Calculated properties

formula & functional & remark & result \\
\hline
RuTa/amorphous HfO2 interface & r2SCAN with HSE06 band edges & a learned potential made the glass; doubtful & hole barrier height 3.93 eV \\
Pm-3m MgAg(100) on P42/nmc ZrO2(001) & r2SCAN+rVV10 & this method failed a lab check: work of separation & interfacial work of separation 1.20 J/m^2 \\
CaIr/amorphous HfO2 interface & r²SCAN & a learned potential made the glass & electrode work function (WF) after interface cleavage 2.78 eV; ideal work of separation with unrelaxed surfaces 2.85 J/m^2 \\
Ti2AlC(0001) [P63/mmc]/HfO2(111) [Fm-3m] & r2SCAN+rVV10 & - & closest atomic contact across the interface 2.08 Å; dipole potential step across the interface 1.25 eV \\